1. ZrVB4 [P6/mmm]: rVV10 electronic density of states near the Fermi level (within about 0.2 eV) 0.331 states/eV per atom
2. TlAgSe [Pnma, #62], biaxial ε_∥ = -2.4%, (010) plane: DD-r2SCANH calculated energy band gap 1.1 eV
3. ScLuAs2O8 [I-4, #82]: DFT-r2SCAN direction-averaged hole mass m_h (harmonic mean) 1.748 m_e, highest zone-center phonon frequency of the computed cell 819.4 cm^-1, ΔH_mix relative to LuAsO4 (I41/a) and ScAsO4 (I41/a) 7.612 meV/atom
4. Pt2Mo-type MoNi2 [Immm]: PET-MAD-S 1.6 (machine-learned potential) minimum optical phonon frequency ω_min at the Γ point (imaginary modes negative) 154.7 cm^-1
5. Sn2GePb5 [Cmm2, #35]: DFT-PBEsol average volume per atom 37 Å3/atom
6. Zn3AgSc3Si2 [P-62m, #189]: DFT-PBEsol electron-phonon resistivity at 300 K 23 μΩ cm
7. Ag3SO4F [P-43m], at 8 GPa: DFT-PBEsol minimum optical phonon frequency ω_min at the Γ point (imaginary modes negative) -39.18 cm^-1
8. ScPdNi4 [F-43m]: DFT-r2SCAN minimum optical phonon frequency ω_min at the Γ point (imaginary modes negative) 128.9 cm^-1
9. Ga2NP [P3m1]: DFT-HSE06 average volume per atom 16 Å3/atom
10. InZr2N MAX phase, biaxial ε_∥ = +2%, (11-20) plane: DFT-PBEsol electronic density of states near the Fermi level (within about 0.2 eV) 0.418 states/eV per atom, E_strain 11.54 meV/atom, average in-plane stress (σ_xx + σ_yy)/2 (tensile > 0) 5.339 GPa
11. Heusler GaMnCo2 [Fm-3m, #225], ε = +1.6% along [110], all other strain components zero: DFT (LDA) electronic density of states near the Fermi level (within about 0.2 eV) 0.610 states/eV per atom, mean carrier speed at the Fermi energy 1.821 10⁵ m/s, spin polarisation in the vicinity of the Fermi level 74.07 %, maximum local spin moment 2.610 μB [experiment: unstrained GaMnCo2 (L21, Fm-3m): ordered moment = 3 μB (for Mn)]
12. wurtzite ZnS [P63mc], -1% biaxial strain in the (10-10) plane: DFT-PBEsol E_strain 2.114 meV/atom, average in-plane stress (σ_xx + σ_yy)/2 (tensile > 0) -1.425 GPa
13. Ga2TiMg [P4/mmm, #123]: AM05 calculated energy band gap 0.0 eV
14. CdSiAsP [I212121, #24], with the lattice vectors of ZnSiAsP: DFT-r2SCAN average distance from each atom to its closest neighbor 2.282 angstrom, Cd-site bond length averaged over the 4 nearest neighbours 2.494 angstrom
15. SnPbSTe [P2/m, #10]: DFT-PBEsol bulk modulus B_0 53 GPa
16. Ti3TaIn2 [P4/mmm]: DFT-r2SCAN (remark: doubtful) (ρλ)_c 164.5 10⁻¹⁶ Ω m²